DFT results

Q: What does r2SCAN shifted to the HSE06 gap give for CsBiF4 in Cmcm?
A: The refractive index along the a axis at 589 nm is 1.61, the nb(589 nm) is 1.59 and the refractive index n in the crystallographic c direction at λ = 589 nm is 1.60.